First-principles data

- SnPtSe$_4$ (space group C2/m), two-dimensional crystal, 2 layers: PBE+rVV10L ionization potential (IP) 5.37 eV
- NbVO5 (space group Cm), (010) surface, 7.4 Å film: PBE0+D3(BJ)-ATM ionization potential (IP) 8.49 eV
- KCNS (space group Pbcm), (010) facet, 16.4 Å film: r²SCAN ionization potential (IP) 6.18 eV
- CdHgSSe (space group P3m1), (11-20) facet, 4.2 Å film: PBE ionization potential (IP) 5.65 eV
- ordered Si$_{1.5}$Ge$_{0.5}$C (space group C2), (100) facet, 15.2 Å film: LDA ionization potential (IP) 4.95 eV
- Li$_2$NbBiO$_6$ (space group R-3), (11-20) facet, 10.5 Å film: PBE ionization potential (IP) 7.13 eV
- Ge$_2$SiN$_4$ (space group P2$_1$/m), (010) facet, 4.5 Å film: HSE06@PBE ionization potential (IP) 6.82 eV
- LaYO$_3$ (space group P3m1), (11-20) facet, 5.7 Å film: PBE ionization potential (IP) 3.83 eV
- CdI2-type PtSe$_2$, two-dimensional crystal, 2 layers: LDA ionization potential (IP) 4.96 eV
- LaCuOS (space group P4/nmm), (100) facet, 8.0 Å film: r²SCAN+D4 ionization potential (IP) 4.06 eV
- Ca$_4$PAsI$_2$ (space group C2/m), (010) facet, 8.7 Å film: HSE06@PBE ionization potential (IP) 4.28 eV
- BiSbTe3 (space group R3m), sheet, 1 layer: r²SCAN+D4 (remark: doubtful) ionization potential (IP) 5.27 eV
- ordered Sc$_{0.5}$In$_{0.5}$N (space group P4/mmm), (110) facet, 4.6 Å film: PBEsol ionization potential (IP) 3.87 eV
- SbN, sheet: PBEsol ionization potential (IP) 4.92 eV
- InAlGaAs$_3$ (space group C222$_1$), (110) facet, 11.0 Å film: HSE06@PBE ionization potential (IP) 4.79 eV
- InGaSeTe, two-dimensional crystal: revTPSS (remark: doubtful) ionization potential (IP) 5.12 eV
- Al$_2$O$_3$ (space group R3m), (11-20) facet, 6.0 Å film: LDA ionization potential (IP) 6.88 eV
- WSSe, sheet: HSE06@PBE (remark: doubtful) ionization potential (IP) 5.65 eV
- ordered TlCl$_{0.5}$I$_{0.5}$ (space group Amm2), two-dimensional crystal, 3 layers: HSE06@PBE (remark: doubtful) ionization potential (IP) 5.19 eV
- stishovite (SiO$_2$), (001) facet, 8.1 Å film: PBE ionization potential (IP) 6.76 eV [measured: SiO2 (amorphous): ionisation energy = 9.4 eV]
- ordered Hf$_{0.5}$Ti$_{0.5}$O$_2$ (space group Pmn2$_1$), (100) facet, 7.8 Å film: PBE ionization potential (IP) 7.38 eV
- ordered W$_{0.5}$Mo$_{0.5}$Se$_2$ (space group C2/m), two-dimensional crystal, 2 layers: PBEsol ionization potential (IP) 5.10 eV
- cubic Ag$_2$O, (111) facet, 8.1 Å film: PBEsol ionization potential (IP) 5.14 eV
- IrSi (space group P213), (001) surface, 4.7 Å film: PBEsol ionization potential (IP) 4.88 eV
- Ga$_2$AlP$_3$, slab cut parallel to the (010) plane, about 12 Å thick ({110} on the underlying cubic axes), with As for the outermost P: r²SCAN ionization potential (IP) 5.63 eV
- rutile GeO$_2$, (110) facet, 12.5 Å film: HSE06@PBE ionization potential (IP) 9.29 eV
- InSbSe$_2$Te, tin substituting for antimony in a sheet, 14.3% Sn: HSEsol (remark: doubtful: the step to a band edge, which was taken from another method's bands, may not hold here) ionization potential (IP) 5.70 eV
- HfSnO$_4$ (space group Cmmm), (100) facet, 6.8 Å film: LDA ionization potential (IP) 8.05 eV
- ordered Sn$_{0.5}$Si$_{0.5}$O$_2$ (space group Pmn2$_1$), (100) facet, 7.4 Å film: PBE ionization potential (IP) 6.46 eV
- zinc-blende InSb, (110) facet, 9.2 Å film: HSE06 ionization potential (IP) 4.92 eV [measured: ionisation energy = 4.77 eV (single crystal, (110) face, photoelectric threshold)]
- ordered Cd$_{0.5}$Hg$_{0.5}$S (space group Pmn2$_1$), (100) facet, 8.3 Å film: PBEsol ionization potential (IP) 5.91 eV
- Hf$_2$SnS$_6$ (space group C2/m), two-dimensional crystal, 1 layer: PBEsol ionization potential (IP) 6.57 eV